DFT results

In2ZnSe3S in P1, No. 1
functional: r2SCAN+rVV10 and r2SCAN
piezoelectric stress coefficient e_33 maximized over crystal orientation: 0.29 C m⁻²
maximum d_33 over all directions: 5.3 pC/N
maximum shear piezoelectric response d_shear: 9.1 pC/N
absolute value of the hydrostatic piezoelectric charge coefficient: 0.2 pC/N
largest longitudinal piezoelectric voltage constant: 58.5 mV m/N
largest electromechanical coupling k_t²: 1.2 %

CaReO4Cl·2H2O in Cmcm, No. 63
functional: r2SCAN
remark: has imaginary modes
high-frequency dielectric constant: 2.71
vibrational part of the static dielectric constant: 3.50
refraction index: 1.65
birefringence δ: 0.042
below-gap reflectance: 0.060
clamped-ion polarisability: 14.4 Å³ per formula unit